{"formula": "Fe3NS2", "sg": "P1", "xc": "r2SCAN", "modulus of rigidity [GPa]": 30, "Young's modulus [GPa]": 82}
{"formula": "Cu2CoGeS4", "sg": "I-42m", "xc": "r2SCAN", "modulus of rigidity [GPa]": 38, "Young's modulus [GPa]": 98}
{"formula": "K2Ti5Se8", "sg": "P2/m", "xc": "r2SCAN", "modulus of rigidity [GPa]": 36, "Young's modulus [GPa]": 89}
{"formula": "diiron phosphide", "sg": "P-62m", "xc": "r2SCAN", "modulus of rigidity [GPa]": 117, "Young's modulus [GPa]": 299}
{"formula": "ZrWN2", "sg": "C2/m", "xc": "r2SCAN", "modulus of rigidity [GPa]": 155.9, "Young's modulus [GPa]": 399}
{"formula": "AlO(NO3)", "sg": "I-4", "xc": "r²SCAN+rVV10", "modulus of rigidity [GPa]": 20, "Young's modulus [GPa]": 48}
{"formula": "ScRh2", "sg": "Fd-3m", "xc": "r2SCAN", "modulus of rigidity [GPa]": 81, "Young's modulus [GPa]": 213}
{"formula": "Cu3Co9O16", "sg": "C222", "xc": "r²SCAN+U", "modulus of rigidity [GPa]": 86, "Young's modulus [GPa]": 227}
{"formula": "Ta19Ir18Cu3", "sg": "P4/nmm", "xc": "r2SCAN", "modulus of rigidity [GPa]": 108, "Young's modulus [GPa]": 288}
{"formula": "Ca2SBr2", "sg": "R-3m", "xc": "r2SCAN", "modulus of rigidity [GPa]": 10, "Young's modulus [GPa]": 25}
{"formula": "Na4Ba8IBr3O24", "sg": "Pm-3m", "xc": "r2SCAN", "modulus of rigidity [GPa]": 55, "Young's modulus [GPa]": 136}
{"formula": "Li4Pb3Ni3Nb2O16", "sg": "P1", "xc": "r²SCAN+U", "modulus of rigidity [GPa]": 49, "Young's modulus [GPa]": 126}